Simulation summary

r2SCAN+rVV10 gives CuCdPtTiO6 (P2221, no. 17) a density of 7.69 g/cm³, an energy above competing phases of 22 meV/atom and a cohesive energy of 5.02 eV/atom.
r2SCAN+rVV10 predicts that CsSnBi (P3m1, no. 156) has a density of 6.00 g/cm³, an energy above competing phases of 13 meV/atom and a cohesive energy of 2.62 eV/atom.
r²SCAN gives Cs2Rb2K2O (I41/acd, no. 142) (wavelength: 633, thickness: 10) a contrast of the reflectance between polarisations at 633 nm of 27 points, a mean absorption of a small sphere in water from 400 to 700 nm of 15.6 μm² per μm³, a mean absorption of a small sphere in water from 700 to 1350 nm of 62.1 μm² per μm³ and a mean ε2 of the transitions between bands from 800 to 2500 nm of 6.1.
r2SCAN+rVV10 gives CuInGe2N4 (I-4, no. 82) a volume of 12.0 Å³/atom.